monoclinic zirconium oxide (P2₁/c, #14), scandium-for-zirconium substitution adjacent to a tantalum-for-zirconium substitution, charge -1, spin 1/2, about C1 symmetry, nucleus: Zr with 7 O at 2.05 to 2.28 Å, 3.45 Å from the atom with the most spin
functional: PBEsol on HSE06 geometries
remark: hardly checked against measurements for such a metal; the isotropic part lacks core polarization
Zr-91 spin-dipolar hyperfine constant A_dip (A∥ = A_iso + 2A_dip): 0.75 MHz